Computed values

amorphous InGaZnO4, O atom (bonded to 2 In, 1 Ga and 1 Zn; 2.89 Å from the defect) at an O vacancy holding one H (charge -1; as H on metal; the missing O was bonded to 2 Ga and 1 Zn; nearest metals Ga at 1.6 Å, Zn at 1.6 Å, Ga at 1.9 Å, Zn at 3.6 Å and Ga at 3.8 Å) by LAK on r2SCAN geometries (remark: such values missed their lab check; a learned potential made the glass; metals trap two of the electrons, and in HSE06 such forms are almost never as stable as charge +1; includes a lasting rearrangement of the glass) -> oxygen-17 quadrupolar coupling C_Q 2.87 MHz